Computed values

When the (010) facet of Ba₃Au₃Ag₂ (Cmcm, #63) (11.6 Å film) is calculated with HSE03, the work function is 2.17 eV. When the (10-10) facet of YPd₂ZnGa₂ (P-3m1, #164) (11.0 Å film) is calculated with r2SCAN+SOC, the density of states within about 0.2 eV of the Fermi level is 0.513 states/eV per atom. When the (100) facet of BaMg₂AgZn (I4mm, #107) (4.6 Å film) is calculated with MS0 (remark: doubtful), the density of states within about 0.2 eV of the Fermi level is 0.610 states/eV per atom. When the (010) facet of Hf₃NbCN₂ (Imm2, #44) (9.0 Å film) is calculated with hybrid DFT (HSE06), the density of states within about 0.2 eV of the Fermi level is 0.458 states/eV per atom. We ran mBEEF on RhCoAl₂ (Fm-3m, #225) and found that its density of states within about 0.4 eV of the Fermi level is 0.375 states/eV per atom. When the (100) facet of AgBiSTe (P4/nmm, #129) (7.0 Å film) is calculated with r2SCAN+SOC (remark: doubtful: it includes the strain energy of another functional's geometry), the surface energy is 0.29 J/m². When a 2D sheet of Zr₃VSe₈ (R-3m, #166) (2 layers) is calculated with HSE06+D3(BJ) (remark: doubtful: the run may have ended in a false, metastable or unconverged electronic or spin state), the work function is 6.14 eV. We ran DD-r2SCANH on the neutral Oᵢ defect in RbLiSiF₆ (P312, #149) (27-atom cell) and found that its calculated widest gap near the Fermi level is 12.11 eV and its calculated gap between filled and empty levels is 12.11 eV. When Cl substituting for Se (next to 3 Cu and 1 Si) in Cu2SiSe3 (Imm2) (1 in 15) is calculated with DFT (r2SCAN), the lattice constant a is 3.978 Å, the lattice constant b is 11.57 Å, the lattice constant c is 5.513 Å, the mean distance from the doped site to its 4 nearest neighbours is 2.821 Å and the change in volume per atom is 2.075 %. We ran DFT (PBEsol) on the (10-10) facet of MnNi₃Ga₂ (P-3m1, #164) (3.5 Å film) and found that its net magnetic moment is 0.73 μB per atom. We ran DFT (r2SCAN) on the (110) surface of MnAu2Ga (Fm-3m) (8.9 Å film) and found that its work function is 4.64 eV. When CaTiIr₂Ge (I-4m2, #119) is calculated with hybrid DFT (HSE06), the calculated band gap is 0.00 eV.